{"compound": "Li3Al2", "space_group": "R-3m", "method": "PBE+D3(BJ)", "density of states within about 0.2 eV of the Fermi level [states/eV per atom]": 0.198}
{"compound": "cobalt ditelluride (CoTe2)", "space_group": "P-3m1", "system": "2D slab, 2 layers thick", "method": "PBE+D2", "density of states within about 0.2 eV of the Fermi level [states/eV per atom]": 0.618}
{"compound": "(10-10) stage-1 LiC6 surface", "system": "thickness t = 14.9 Å", "method": "optB88-vdW", "density of states within about 0.2 eV of the Fermi level [states/eV per atom]": 0.254}
{"compound": "FeNiB2", "space_group": "Pmn2_1", "method": "DFT (r2SCAN)", "remark": "doubtful", "density of states within about 0.2 eV of the Fermi level [states/eV per atom]": 0.301}